Relaxed structures from a DFT study of these cases:
- an O vacancy with added H near the interface of amorphous Hf0.5Zr0.5O2 on amorphous SiO2
- an O vacancy near the interface of amorphous Hf0.5Zr0.5O2 on amorphous SiO2

They can include metastable forms and reference structures, such as a clean host or a free molecule. Learned potentials proposed many of the starting structures, and made any amorphous part.

A periodic cell (HHf20O149Si35Zr20, net moment 1 μB), relaxed in HSE06:
225
Lattice="11 0 0 0 11 0 0 0 24.4819" pbc="T T T"
O 7.046 3.734 0.072
Hf 8.021 7.38 0.146
Si 7.982 2.409 0.205
Zr 3.313 10.786 0.251
O 0.759 8.761 0.508
O 1.199 3.292 0.562
O 7.007 1.305 0.944
Hf 4.309 7.609 0.926
O 9.292 2.831 1.099
Zr 10.609 4.659 1.169
O 6.224 8.01 1.202
O 1.621 0.279 1.289
Hf 10.801 10.391 1.336
O 9.031 8.776 1.373
Zr 7.261 10.128 1.476
O 8.695 5.92 1.552
O 3.98 0.912 1.904
O 3.446 9.298 1.909
O 9.022 0.183 1.978
Zr 2.217 2.121 2.094
O 0.656 5.888 2.306
O 3.422 6.719 2.503
O 4.183 3.398 2.552
Hf 5.656 1.977 2.742
O 0.177 1.475 2.957
O 7.372 3.041 3.007
O 0.203 9.127 2.967
O 5.851 10.83 2.952
Hf 9.248 1.921 3.117
O 9.806 4.154 3.234
Hf 7.89 5.005 3.252
Hf 1.644 7.652 3.285
O 7.521 9.128 3.275
O 1.563 3.502 3.446
Zr 9.327 8.281 3.378
Zr 3.725 10.48 3.541
Zr 3.984 5.084 3.713
O 5.962 5.517 3.685
O 2.536 1.025 3.951
O 8.194 0.616 4.369
Zr 0.378 5.005 4.365
O 8.344 6.683 4.368
O 10.923 7.133 4.416
O 2.742 8.78 4.526
O 2.184 6.008 4.646
O 5.319 1.716 4.668
Zr 6.706 10.093 4.863
Hf 1.12 1.996 5.025
O 10.004 2.361 5.198
O 4.709 10.16 5.238
O 9.242 9.112 5.281
O 3.87 3.922 5.385
O 7.648 4.444 5.466
O 6.161 8.171 5.509
O 4.461 6.322 5.641
O 0.294 0.186 5.72
Zr 6.52 6.228 5.752
O 1.257 3.896 5.868
O 10.17 5.335 6.038
Zr 9.213 0.388 6.096
Zr 9.806 7.342 6.214
Hf 4.125 8.383 6.196
Hf 4.444 2.229 6.391
O 2.435 1.672 6.647
Zr 9.085 3.66 6.62
Hf 2.731 5.182 6.65
O 7.3 10.689 6.706
O 8.07 6.789 7.12
O 8.388 1.866 7.192
O 0.426 8.037 7.177
Zr 0.83 10.083 7.275
O 2.787 9.712 7.388
O 3.15 7.024 7.54
O 4.879 0.577 7.572
O 5.914 2.901 7.647
O 9.798 10.345 7.778
O 3.426 3.72 7.997
O 5.085 8.745 7.951
O 0.028 3.082 8.121
O 1.198 5.547 8.079
O 5.82 5.769 8.135
Zr 6.768 1 8.256
O 8.828 4.285 8.529
Zr 1.831 2.265 8.557
O 0.895 0.494 8.704
Hf 1.656 7.442 8.881
Hf 7.77 6.027 8.99
Hf 4.021 10.341 8.987
Hf 5.11 4.01 9.317
Zr 10.838 4.662 9.359
Hf 4.897 7.359 9.395
O 3.331 1.26 9.572
O 9.687 6.467 9.574
O 0.462 9.043 9.564
O 6.068 10.463 9.63
O 8.411 1.146 9.692
O 3.192 8.494 9.73
Zr 10.097 10.802 9.774
O 6.922 7.571 9.896
O 3.866 5.752 10.024
O 5.957 2.209 10.12
O 6.892 4.618 10.255
O 1.392 3.533 10.389
O 1.167 6.231 10.563
O 8.996 9.284 10.648
Hf 7.964 2.89 10.66
O 9.825 3.683 11.004
Zr 10.505 7.788 10.956
Zr 7.035 9.39 11.024
O 3.989 3.608 11.083
O 10.829 0.9 11.189
O 3.91 10.559 11.333
O 5.118 8.29 11.356
Hf 4.197 1.643 11.455
Hf 2.615 5.053 11.523
Hf 0.282 2.604 11.973
O 7.367 10.877 12.246
H 9.104 6.519 12.3
Si 4.195 9.275 12.263
O 2.378 1.846 12.433
O 7.828 2.426 12.527
O 0.347 7.851 12.723
O 5.426 1.52 12.98
Si 6.992 1.169 13.13
O 1.025 4.326 13.08
O 3.494 5.89 13.097
O 7.343 8.148 13.054
O 2.952 8.696 13.114
O 5.267 9.697 13.444
Si 8.473 7.071 13.538
Si 1.844 1.403 13.93
O 0.323 1.896 13.856
O 1.94 10.83 14.111
Si 6.207 8.634 14.195
O 7.761 5.864 14.317
Si 0.119 7.583 14.28
O 9.652 4.137 14.39
Si 4.344 6.028 14.448
Si 0.255 4.527 14.533
O 5.399 7.282 14.468
O 9.518 7.823 14.501
Si 2.353 9.345 14.484
O 7.439 0.895 14.66
O 5.088 4.602 14.691
O 0.433 6.106 14.793
O 2.788 2.127 15.001
O 1.061 8.599 15.083
Si 8.424 4.729 15.283
O 7.082 9.351 15.35
O 3.457 9.341 15.662
O 3.509 6.301 15.827
Si 7.657 10.828 15.826
O 0.707 3.849 15.925
O 7.224 3.788 15.852
Si 5.606 3.898 16.059
O 4.939 2.451 16.365
O 9.189 10.9 16.37
Si 3.394 1.99 16.487
O 9.135 5.418 16.551
O 3.121 0.511 17.041
O 0.297 1.42 16.965
O 6.782 0.234 17.11
Si 0.893 2.927 17.23
Si 3.375 9.939 17.161
O 5.077 4.815 17.303
Si 4.23 6.207 17.282
O 2.495 2.909 17.475
O 5.356 7.338 17.532
Si 9.998 0.649 17.568
O 4.752 9.804 17.916
Si 8.941 5.703 18.119
O 2.352 9.069 18.056
Si 6.174 10.362 18.302
O 9.146 1.8 18.358
O 3.122 6.494 18.425
O 7.631 6.541 18.364
O 0.163 3.449 18.585
O 10.201 6.541 18.646
O 7.038 9.037 18.648
Si 6.454 7.527 18.703
O 10.373 10.573 18.719
O 8.723 4.323 18.913
Si 2.602 7.874 19.133
Si 9.697 3.084 19.193
O 6.022 0.292 19.586
O 1.23 7.565 19.852
Si 10.687 7.224 20.016
O 5.893 7.147 20.174
Si 9.91 10.207 20.23
O 3.63 8.376 20.293
O 9.907 8.602 20.36
O 8.433 10.756 20.566
Si 7.033 0.511 20.802
O 9.683 2.848 20.808
O 7.218 2.093 20.935
O 10.476 6.175 21.235
Si 4.708 7.566 21.193
O 10.926 10.917 21.276
Si 8.367 2.857 21.763
O 3.937 6.285 21.806
O 7.82 4.33 22.11
O 6.316 10.959 22.125
O 5.373 8.508 22.35
Si 0.449 0.359 22.732
O 1.023 1.891 22.699
O 1.032 7.536 22.718
O 5.212 4.244 22.773
Si 10.66 6.617 22.785
O 2.608 4.129 22.9
Si 3.888 5.159 22.985
O 1.741 10.305 23.047
Si 6.114 9.729 23.116
O 8.538 2.071 23.185
Si 6.7 4.65 23.246
O 9.418 7.479 23.27
Si 1.978 2.826 23.636
O 6.796 6.182 23.639
Si 1.588 8.711 23.64
O 10.773 5.383 23.838
O 10.461 0.076 23.945
O 7.484 9.343 23.886
O 3.17 8.632 23.994
O 3.097 1.825 24.25
O 3.941 5.939 24.39
O 5.261 10.281 24.397

A periodic cell (HHf20O149Si35Zr20, charge -1), relaxed in HSE06:
225
Lattice="11 0 0 0 11 0 0 0 24.4819" pbc="T T T"
O 7.048 3.653 0.089
Si 8.038 2.354 0.198
Hf 8.029 7.351 0.178
Zr 3.273 10.716 0.304
O 0.771 8.615 0.487
O 1.187 3.277 0.583
O 7.088 1.208 0.91
Hf 4.321 7.561 0.98
O 9.338 2.792 1.094
Zr 10.606 4.675 1.169
O 6.239 8 1.283
Hf 10.788 10.201 1.282
O 1.541 0.217 1.357
O 8.71 5.746 1.364
O 9.044 8.684 1.478
Zr 7.348 10.094 1.561
O 3.96 0.838 1.918
O 3.449 9.252 1.929
O 9.146 0.163 2.034
Zr 2.235 2.119 2.113
O 0.592 5.928 2.371
O 4.195 3.292 2.461
O 3.386 6.684 2.528
Hf 5.679 1.91 2.7
O 7.413 2.923 2.94
O 5.883 10.813 2.938
O 0.238 9.077 3.013
O 0.291 1.709 3.071
Hf 7.82 4.916 3.056
Hf 9.326 1.928 3.153
O 9.8 4.164 3.229
O 1.801 3.665 3.442
Hf 1.661 7.614 3.372
O 7.648 9.248 3.416
O 5.874 5.419 3.468
Zr 3.852 4.936 3.64
Zr 9.401 8.292 3.627
Zr 3.702 10.46 3.573
O 2.592 1.064 3.992
O 8.241 6.641 4.066
O 8.307 0.628 4.448
Zr 0.338 5.044 4.42
O 10.958 7.117 4.605
O 2.757 8.799 4.561
O 5.427 1.712 4.66
O 2.203 6.014 4.696
Zr 6.712 10.22 4.916
Hf 1.168 2.079 5.053
O 10.02 2.451 5.247
O 4.716 10.224 5.241
O 7.559 4.42 5.255
O 3.925 3.931 5.384
Zr 6.567 6.325 5.433
O 6.181 8.278 5.429
O 9.319 8.965 5.55
O 0.332 0.256 5.668
O 4.553 6.34 5.679
O 1.285 3.949 5.878
O 10.109 5.313 6.103
Zr 9.292 0.425 6.203
Hf 4.194 8.41 6.242
Hf 4.513 2.236 6.376
Zr 8.887 3.709 6.523
O 2.495 1.695 6.659
Hf 2.804 5.234 6.679
Zr 9.897 7.277 6.665
O 7.399 10.676 6.777
O 7.86 6.616 7.013
O 2.981 9.851 7.231
Zr 1.045 10.139 7.151
O 8.437 1.882 7.253
O 0.665 8.15 7.274
O 4.966 0.622 7.555
O 6.015 2.908 7.633
O 3.183 7.072 7.585
O 10.023 10.404 7.841
O 3.489 3.738 7.997
O 5.141 8.755 7.987
O 1.263 5.527 8.068
O 0.106 2.965 8.159
Zr 6.843 0.966 8.322
O 8.851 4.326 8.452
O 5.636 5.752 8.542
Zr 1.909 2.263 8.599
O 9.797 6.795 8.729
O 1.232 0.316 8.77
Hf 7.754 6.041 9.036
Hf 4.024 10.45 8.979
Hf 1.678 7.371 9.053
Zr 10.785 4.627 9.225
Hf 5.208 3.891 9.298
Hf 4.817 7.441 9.449
O 3.5 1.42 9.604
O 3.118 8.737 9.632
O 6.048 10.474 9.642
O 8.457 1.036 9.741
Zr 10.295 10.625 9.838
O 6.899 7.617 9.915
O 0.389 8.821 9.904
O 6.017 2.153 10.176
O 6.99 4.479 10.219
O 3.268 6.24 10.151
O 1.437 3.539 10.387
O 0.728 6.092 10.544
Hf 8.029 2.787 10.714
H 8.925 5.934 10.685
O 9.005 9.246 10.707
O 9.87 3.595 10.91
O 4.036 3.81 11.039
Zr 10.143 7.473 10.98
O 10.962 0.893 11.135
Zr 7.03 9.41 11.056
O 5.046 8.411 11.363
O 3.918 10.718 11.423
Hf 4.236 1.776 11.522
Hf 2.481 5.099 11.559
Hf 0.31 2.615 11.944
Si 4.159 9.395 12.31
O 7.264 10.926 12.266
O 2.418 1.993 12.468
O 7.926 2.408 12.603
O 0.274 7.661 12.601
O 7.225 8.259 13.025
O 5.459 1.678 13.051
O 0.941 4.37 13.091
O 3.389 5.911 13.144
O 2.885 8.752 13.069
Si 6.998 1.212 13.192
Si 8.484 7.146 13.228
O 5.172 9.748 13.557
O 0.325 1.896 13.832
Si 1.861 1.478 13.939
O 7.742 5.917 14.072
O 2.043 10.916 14.098
Si 10.996 7.599 14.182
Si 6.159 8.654 14.22
O 9.619 4.198 14.448
O 9.416 7.862 14.414
Si 2.275 9.384 14.44
Si 4.275 6.061 14.468
O 5.343 7.299 14.483
Si 0.204 4.604 14.559
O 7.426 0.887 14.713
O 4.996 4.62 14.694
O 0.394 6.178 14.831
O 0.902 8.715 14.907
O 2.774 2.209 15.029
Si 8.338 4.895 15.172
O 7.03 9.349 15.401
O 3.3 9.284 15.686
O 7.186 3.898 15.776
O 0.693 3.891 15.933
O 3.486 6.335 15.88
Si 7.655 10.801 15.859
Si 5.581 3.932 16.038
O 4.954 2.466 16.365
O 9.204 10.866 16.363
Si 3.408 2.014 16.494
O 8.929 5.675 16.465
O 0.305 1.426 16.931
O 3.147 0.521 17.019
O 6.831 0.229 17.175
Si 0.898 2.936 17.211
Si 3.346 9.941 17.153
O 5.052 4.81 17.314
Si 4.25 6.226 17.306
Si 10.02 0.633 17.541
O 2.496 2.913 17.49
O 5.442 7.295 17.543
O 4.766 9.775 17.832
Si 8.918 5.743 18.062
O 2.355 9.131 18.142
O 9.16 1.765 18.343
Si 6.156 10.345 18.317
O 3.177 6.558 18.471
O 0.176 3.427 18.582
O 10.241 6.49 18.593
O 7.691 6.56 18.622
O 8.726 4.287 18.717
O 7.008 9.032 18.724
O 10.422 10.566 18.695
Si 6.456 7.513 18.779
Si 9.685 3.082 19.132
Si 2.601 7.908 19.186
O 5.973 0.26 19.616
O 1.215 7.544 19.849
Si 10.669 7.195 19.974
O 5.813 7.127 20.211
Si 9.921 10.187 20.191
O 9.885 8.58 20.297
O 3.583 8.395 20.396
O 8.451 10.769 20.509
Si 7.036 0.482 20.794
O 9.637 2.905 20.755
O 7.202 2.068 20.945
O 10.431 6.164 21.207
Si 4.67 7.555 21.262
O 10.938 10.864 21.263
Si 8.353 2.857 21.748
O 3.907 6.268 21.878
O 7.786 4.316 22.13
O 6.384 10.905 22.136
O 5.395 8.472 22.402
Si 0.44 0.286 22.733
O 0.999 1.826 22.735
O 1.023 7.508 22.656
O 5.199 4.212 22.817
Si 10.65 6.587 22.761
O 2.604 4.069 22.925
Si 3.87 5.118 23.037
O 1.739 10.24 23.07
O 8.589 2.07 23.161
Si 6.119 9.714 23.157
Si 6.688 4.612 23.294
O 9.41 7.445 23.281
Si 1.611 8.627 23.621
Si 1.951 2.779 23.669
O 6.768 6.141 23.714
O 10.823 5.364 23.812
O 10.431 10.951 23.916
O 3.178 8.55 24.012
O 7.477 9.328 23.96
O 3.049 1.772 24.309
O 5.2 10.285 24.366
O 3.926 5.879 24.452

A periodic cell (Hf20O150Si35Zr20), relaxed in r2SCAN:
225
Lattice="11 0 0 0 11 0 0 0 24.4819" pbc="T T T"
O 7.067 3.655 0.156
Hf 8.075 7.345 0.163
Si 8.065 2.351 0.261
Zr 3.297 10.711 0.277
O 0.813 8.617 0.49
O 1.244 3.272 0.577
O 7.08 1.2 0.911
Hf 4.359 7.559 0.959
O 9.375 2.792 1.131
Zr 10.665 4.644 1.222
O 8.748 5.729 1.335
O 6.283 8.002 1.27
Hf 10.806 10.203 1.294
O 1.56 0.228 1.367
O 9.084 8.683 1.444
Zr 7.364 10.073 1.516
O 3.985 0.831 1.892
O 3.477 9.24 1.905
O 9.162 0.175 2.045
Zr 2.257 2.132 2.131
O 4.216 3.289 2.389
O 0.583 5.969 2.43
O 3.398 6.677 2.502
Hf 5.716 1.891 2.568
O 7.438 2.904 2.92
O 5.93 10.789 2.884
Hf 7.838 4.894 3.003
O 0.271 9.05 3.01
O 0.3 1.764 3.075
Hf 9.328 1.928 3.209
O 9.817 4.173 3.265
O 1.816 3.729 3.415
O 5.9 5.407 3.439
Hf 1.688 7.604 3.37
O 7.7 9.237 3.39
Zr 3.751 10.46 3.542
Zr 3.863 4.918 3.582
Zr 9.436 8.257 3.62
O 2.654 1.102 4.016
O 8.28 6.602 4.02
O 8.355 0.66 4.507
O 5.484 1.671 4.525
Zr 0.346 5.016 4.484
O 2.821 8.783 4.537
O 2.227 6.014 4.726
O 0 7.123 4.691
Zr 6.814 10.228 4.895
Hf 1.083 1.998 5.068
O 4.795 10.213 5.192
O 0.216 0.105 5.321
O 9.941 2.526 5.329
O 3.896 3.932 5.336
O 7.599 4.392 5.252
Zr 6.644 6.309 5.412
O 6.271 8.274 5.458
O 9.245 8.865 5.566
O 4.636 6.309 5.734
O 1.311 3.867 5.949
Hf 4.443 2.152 6.121
O 10.165 5.325 6.231
Hf 4.261 8.416 6.191
Zr 9.376 0.582 6.311
O 2.486 1.498 6.572
Zr 8.851 3.841 6.674
Hf 2.814 5.262 6.654
Zr 10.044 7.372 6.678
O 7.456 10.772 6.777
Zr 1.137 10.417 6.972
O 7.906 6.487 7.073
O 2.98 9.785 7.12
O 0.74 8.26 7.34
O 4.871 0.604 7.372
O 5.86 2.919 7.387
O 8.52 1.996 7.595
O 3.364 7.045 7.659
O 10.146 10.313 7.79
O 3.379 3.762 7.938
O 5.102 8.924 7.928
O 1.296 5.622 8.087
Zr 6.672 1.031 8.168
O 10.925 3.177 8.25
Zr 1.705 2.257 8.383
O 8.645 4.32 8.743
O 9.878 6.814 8.84
Hf 3.821 10.572 8.85
O 1.621 0.191 8.94
Hf 1.762 7.437 9.031
O 5.851 5.584 9.095
Hf 7.859 6.236 9.126
Hf 5.035 3.737 9.153
Zr 10.775 4.808 9.333
O 6.912 8.035 9.349
Hf 4.872 7.55 9.362
O 3.744 1.698 9.521
O 8.289 0.372 9.612
O 5.772 10.839 9.639
O 3.212 8.775 9.678
Zr 10.485 10.5 9.725
O 6.59 2.584 9.831
O 3.373 6.268 10.132
O 0.555 8.771 10.089
Hf 8.602 2.373 10.198
O 1.472 3.581 10.421
Zr 7.224 9.718 10.499
O 10.564 1.277 10.626
O 0.856 6.196 10.646
O 9.23 9.305 10.774
O 9.93 3.708 10.938
O 4.154 3.807 11.063
O 8.966 5.697 11.078
O 8.188 6.946 11.063
Zr 10.206 7.522 11.077
O 5.263 8.506 11.281
Hf 2.552 5.108 11.429
O 3.761 10.747 11.407
Hf 4.129 1.766 11.511
Hf 0.308 2.664 11.908
O 8.206 2.009 12.123
Si 4.221 9.411 12.155
O 7.259 10.565 12.261
O 2.357 1.936 12.455
O 5.659 1.64 12.73
Si 7.158 1.041 12.887
O 10.725 7.647 12.957
O 3.019 8.67 12.992
O 0.684 4.298 13.16
O 3.198 5.833 13.16
O 7.518 8.016 13.349
O 5.19 9.779 13.488
O 0.206 1.615 13.653
Si 1.756 1.329 13.889
Si 6.086 8.554 13.939
O 2.064 10.781 14.043
O 5.225 7.248 14.232
O 9.312 4.379 14.424
Si 4.153 6.017 14.414
Si 2.498 9.292 14.411
O 7.493 0.771 14.49
Si 0.02 7.586 14.518
Si 10.953 4.569 14.583
O 4.927 4.61 14.677
Si 8.195 7.822 14.824
O 2.592 2.125 14.997
O 0.233 6.096 15.044
O 1.238 8.495 14.978
O 9.668 8.222 15.217
O 7.74 6.371 15.312
O 7.147 9.132 15.352
Si 8.285 4.847 15.584
O 3.533 9.331 15.67
O 3.408 6.374 15.822
Si 7.589 10.819 15.754
O 0.409 3.686 15.857
O 7.043 3.855 15.895
Si 5.427 3.92 16.059
O 4.771 2.464 16.34
Si 3.229 1.987 16.472
O 9.028 10.883 16.469
O 6.489 0.13 16.864
O 9.187 4.971 16.901
O 3.019 0.492 17.015
O 0.165 1.352 17.023
Si 0.705 2.893 17.221
Si 3.331 9.928 17.171
O 4.91 4.827 17.311
Si 4.13 6.25 17.272
O 2.315 2.916 17.437
O 5.292 7.368 17.46
Si 9.875 0.609 17.663
O 2.286 9.046 18.033
O 4.626 9.847 18.095
Si 6.115 10.359 18.236
Si 8.858 5.583 18.348
O 7.537 6.461 18.289
O 3.065 6.516 18.45
O 9.027 1.768 18.456
O 7.012 9.028 18.511
O 0.021 3.434 18.597
Si 6.403 7.517 18.634
O 10.083 6.526 18.749
O 10.273 10.497 18.761
Si 2.541 7.892 19.163
Si 9.617 3.031 19.319
O 8.619 4.3 19.289
O 6.205 0.379 19.449
O 1.151 7.598 19.846
O 5.844 7.175 20.107
Si 10.637 7.196 20.097
O 3.562 8.351 20.349
Si 9.896 10.155 20.308
O 9.836 8.553 20.47
O 8.452 10.74 20.69
Si 7.044 0.501 20.809
O 9.728 2.705 20.91
O 7.215 2.079 21.033
Si 4.687 7.53 21.198
O 10.49 6.098 21.275
O 10.993 10.855 21.268
O 3.973 6.208 21.797
Si 8.404 2.794 21.856
O 6.223 10.867 22.029
O 7.9 4.28 22.23
O 5.402 8.422 22.357
Si 0.472 0.286 22.749
O 1.017 1.828 22.742
O 1.088 7.482 22.659
O 5.263 4.186 22.817
Si 10.727 6.55 22.82
O 2.651 4.059 22.896
Si 3.925 5.098 23.003
Si 6.115 9.683 23.106
O 1.773 10.236 23.069
O 8.595 1.983 23.248
Si 6.738 4.6 23.332
O 9.485 7.424 23.304
Si 1.652 8.618 23.623
Si 1.998 2.773 23.655
O 6.797 6.142 23.706
O 10.916 5.336 23.864
O 7.502 9.313 23.868
O 10.453 10.934 23.92
O 3.226 8.539 23.985
O 3.105 1.755 24.259
O 3.969 5.886 24.407
O 5.241 10.249 24.357

A periodic cell (HHf20O150Si35Zr20, charge +1), relaxed in r2SCAN:
226
Lattice="11 0 0 0 11 0 0 0 24.4819" pbc="T T T"
O 7.083 3.722 0.018
Si 8.007 2.39 0.201
Hf 8.04 7.362 0.162
Zr 3.294 10.754 0.277
O 0.779 8.698 0.485
O 1.221 3.301 0.56
O 7.027 1.277 0.896
Hf 4.313 7.573 0.951
O 9.324 2.803 1.069
Zr 10.621 4.661 1.184
O 6.232 7.983 1.202
O 1.574 0.277 1.283
Hf 10.792 10.308 1.289
O 9.06 8.749 1.378
O 8.682 5.876 1.516
Zr 7.287 10.118 1.491
O 3.98 0.877 1.906
O 3.419 9.262 1.927
O 9.069 0.18 1.978
Zr 2.236 2.136 2.107
O 0.624 5.937 2.323
O 4.202 3.351 2.511
O 3.406 6.697 2.511
Hf 5.674 1.95 2.749
O 5.868 10.814 2.947
O 0.23 1.59 3.004
O 7.396 3.009 2.965
O 0.227 9.121 2.97
Hf 9.282 1.925 3.132
O 9.816 4.151 3.232
Hf 7.869 4.989 3.24
Hf 1.662 7.655 3.315
O 7.544 9.11 3.284
O 1.671 3.594 3.446
Zr 9.353 8.258 3.422
O 5.939 5.473 3.645
Zr 3.727 10.47 3.566
Zr 3.937 5.023 3.699
O 2.563 1.041 3.971
O 8.221 0.609 4.369
Zr 0.36 5.03 4.407
O 8.355 6.645 4.354
O 10.939 7.15 4.495
O 2.74 8.791 4.569
O 5.359 1.712 4.675
O 2.182 6.02 4.674
Zr 6.725 10.082 4.884
Hf 1.136 2.027 5.03
O 10.01 2.381 5.215
O 9.237 9.098 5.322
O 4.726 10.173 5.264
O 3.88 3.89 5.386
O 7.635 4.407 5.433
O 6.17 8.152 5.493
O 4.464 6.3 5.646
O 0.308 0.194 5.657
Zr 6.515 6.195 5.754
O 1.269 3.905 5.883
Zr 9.232 0.371 6.109
O 10.168 5.337 6.12
Hf 4.154 8.377 6.215
Zr 9.822 7.351 6.325
Hf 4.466 2.208 6.407
Zr 9.048 3.644 6.638
O 2.44 1.641 6.654
Hf 2.768 5.18 6.66
O 7.321 10.656 6.735
O 8.035 6.764 7.131
O 8.405 1.834 7.22
O 0.511 8.054 7.196
Zr 0.913 10.108 7.197
O 2.851 9.725 7.38
O 3.18 7.032 7.543
O 4.897 0.566 7.588
O 5.94 2.904 7.647
O 9.866 10.298 7.772
O 3.449 3.697 7.991
O 5.122 8.743 7.963
O 0.015 3.039 8.09
O 1.272 5.513 8.097
O 5.824 5.761 8.159
Zr 6.784 0.985 8.294
Zr 1.847 2.251 8.573
O 8.778 4.229 8.578
O 0.957 0.427 8.711
Hf 1.679 7.418 8.881
Hf 7.783 6.036 9.034
Hf 4.04 10.344 9.022
Hf 5.119 4.013 9.318
Zr 10.826 4.635 9.307
O 9.782 6.509 9.315
Hf 4.903 7.368 9.408
O 3.363 1.277 9.576
O 8.444 1.129 9.722
O 3.192 8.511 9.722
O 0.438 8.922 9.686
O 6.076 10.453 9.674
Zr 10.136 10.78 9.77
O 6.933 7.598 9.888
O 3.795 5.785 10.001
O 5.974 2.212 10.124
O 6.872 4.636 10.283
O 1.408 3.547 10.369
O 1.089 6.272 10.579
Hf 7.98 2.917 10.651
O 9.064 9.271 10.731
O 9.846 3.695 10.985
Zr 10.418 7.668 11.004
O 10.907 0.915 11.142
O 4.003 3.637 11.091
Zr 7.056 9.369 11.085
O 3.892 10.577 11.348
O 5.104 8.301 11.373
Hf 4.209 1.664 11.468
Hf 2.602 5.063 11.52
Hf 0.287 2.62 11.963
O 8.982 6.617 12.031
Si 4.176 9.29 12.281
O 7.362 10.901 12.266
O 2.389 1.884 12.422
O 7.855 2.45 12.525
O 0.366 7.917 12.692
O 5.434 1.566 12.995
Si 7.001 1.207 13.136
O 1.025 4.354 13.053
O 3.478 5.906 13.089
O 7.268 8.2 13.097
O 2.933 8.684 13.119
Si 8.403 7.054 13.449
O 5.221 9.734 13.481
O 0.325 1.895 13.841
Si 1.857 1.427 13.916
O 2.001 10.86 14.111
Si 0.067 7.628 14.242
Si 6.156 8.663 14.239
O 7.709 5.874 14.307
O 9.646 4.164 14.361
O 9.462 7.812 14.429
Si 0.243 4.581 14.496
Si 4.31 6.042 14.454
O 5.348 7.307 14.517
Si 2.326 9.348 14.48
O 7.426 0.931 14.676
O 5.057 4.612 14.691
O 0.43 6.156 14.756
O 2.789 2.183 14.983
O 0.992 8.66 15.064
Si 8.404 4.748 15.246
O 7.02 9.385 15.409
O 3.423 9.307 15.675
O 7.216 3.794 15.845
O 3.457 6.288 15.834
Si 7.642 10.854 15.831
O 0.716 3.895 15.883
Si 5.598 3.915 16.052
O 4.937 2.464 16.388
O 9.187 10.907 16.353
Si 3.384 2.011 16.468
O 9.131 5.403 16.537
O 0.285 1.463 16.936
O 3.076 0.525 17
O 6.81 0.282 17.15
Si 0.894 2.973 17.181
Si 3.34 9.953 17.15
O 5.085 4.846 17.308
Si 4.194 6.219 17.28
Si 9.998 0.671 17.531
O 2.49 2.935 17.465
O 5.293 7.389 17.542
O 4.721 9.878 17.924
Si 8.909 5.721 18.089
O 2.334 9.086 18.072
O 9.132 1.819 18.337
O 7.595 6.569 18.306
Si 6.156 10.389 18.294
O 3.089 6.487 18.437
O 0.147 3.511 18.533
O 10.167 6.552 18.634
Si 6.413 7.535 18.699
O 6.987 9.062 18.713
O 10.382 10.599 18.69
O 8.679 4.344 18.924
Si 9.697 3.12 19.13
Si 2.579 7.878 19.136
O 6.035 0.345 19.597
O 1.2 7.585 19.859
Si 10.657 7.229 20.006
O 5.874 7.1 20.167
Si 9.965 10.218 20.204
O 3.621 8.376 20.292
O 9.871 8.618 20.341
H 6.571 2.658 20.432
O 8.503 10.848 20.585
Si 7.047 0.408 20.814
O 9.696 2.834 20.758
O 7.198 2.118 20.937
O 10.432 6.173 21.219
Si 4.699 7.561 21.189
O 10.993 10.911 21.237
Si 8.486 2.925 21.798
O 3.926 6.293 21.829
O 7.82 4.347 22.05
O 6.355 10.979 22.166
O 5.395 8.533 22.306
Si 0.474 0.323 22.724
O 1.016 1.869 22.713
O 5.237 4.237 22.71
O 1.053 7.484 22.69
Si 10.659 6.593 22.777
O 2.626 4.104 22.885
Si 3.896 5.142 22.985
O 1.76 10.263 23.041
O 8.555 2.049 23.138
Si 6.119 9.71 23.145
Si 6.706 4.667 23.23
O 9.438 7.481 23.282
Si 1.989 2.808 23.641
O 6.806 6.198 23.595
Si 1.618 8.654 23.619
O 10.757 5.336 23.804
O 10.44 0.009 23.893
O 7.502 9.332 23.886
O 3.198 8.571 23.982
O 3.112 1.8 24.237
O 3.99 5.883 24.41
O 5.258 10.265 24.405
